{"compound": "monoclinic Zr₄N₃", "space_group": "#12", "system": "interstitial Na atom", "method": "r2SCAN", "remark": "with the framework broken", "binding energy of one added Na atom [eV]": -6.31}
{"compound": "tetragonal La₂MoO₆", "space_group": "#142", "system": "spin polarization neglected", "method": "r²SCAN+U", "density [g/cm³]": 5.78}